DFT results

| formula | space group | case | method | remark | result |
|---|---|---|---|---|---|
| Si(111), with one H on each top Si atom | - | etch step (*Si)3Si• + CH3Cl(g) → (*Si)3SiCl + CH3(g) (the dangling bond taking Cl from CH3Cl), 1.15 nm² cell | RPBE//r2SCAN+rVV10 | not checked against measurements | reactant adsorption energy (negative if bound) 0.14 eV; energy of reaction for infinitely separated reactants and products -0.28 eV; reaction energy before product desorption (relative to isolated reactants) -0.26 eV; desorption energy of the gas-phase product -0.02 eV |
| the gas-phase ligand exchange InCp + AlCl3 → InCl + AlCpCl2 | - | - | ωB97X-D3(BJ) | - | Al-C bond length in the second product (bond formed by the reaction) 2.19 Å; BO_Mayer(Al–C) of the new bond in product 2 2.18; Hirshfeld atomic charge of Al in the second reaction product 0.46 e |
| Si–C bond cleavage by aqueous HF2⁻ in the low-k organosilicate cluster model Si(OSiH3)2(OH)-CH3 | - | 3 further explicit waters, etchant at 1 mol/L, associative path | ωB97M-V/C-PCM//B3LYP-D4 | this method missed its lab check | complexation free energy at 25 °C (reactant complex minus separated reactants) 30.3 kJ mol⁻¹; Gibbs free energy of the first transition state (Si-F bond formation and H transfer) relative to the separated reactants at 25 °C 88.9 kJ mol⁻¹; Gibbs free energy of the intermediate (adduct) relative to the separated reactants at 25 °C 57.0 kJ mol⁻¹; ΔG(isolated reactants → transition state 2) for Si–C cleavage accompanied by H transfer at 25 °C 167.8 kJ mol⁻¹; G_rel of the product complex (25 °C, reference: infinitely separated reactants) -73.8 kJ mol⁻¹ |
| copper (Cu) | Fm-3m, #225 | F substitutional | r2SCAN | not checked against measurements | formation energy relative to the most stable F site 0.00 eV |